DFT results

At the HSE06+D3(BJ) level, TaW3Se7Te (space group P3m1) shows a formation energy from the elements of -0.6 eV/atom. At the BEEF-vdW level, SrPtWO6 (space group P312) shows a formation energy from the elements of -1.9 eV/atom.